- tetragonal MnFe2Co3 (P4/mmm, #123), element: Co, temperature: 1200, vacancies: 2: PET-OMat, by classical dynamics (remark: an upper limit) log10 of the Co tracer diffusion coefficient (or its upper bound) at 1200 K with 2% Co vacancies, from MD with a universal interatomic potential -8.46 cm²/s